Computed values

Compound  Symmetry  Theory  Lattice parameter a [Å]  Lattice parameter c [Å]
BaGa2  P4/nmm, no. 129  DFT-PBEsol  4.586  7.689